DFT results

formula & symmetry & theory & largest paramagnetic-state d-shell local moment at long times [μB] & max. instantaneous d moment [μB] & quasiparticle mass renormalisation \\
\hline
Hf₃TaFe₄ & P4/mmm, No. 123 & PBEsol+DMFT & 0.452 & 1.722 & 1.579 \\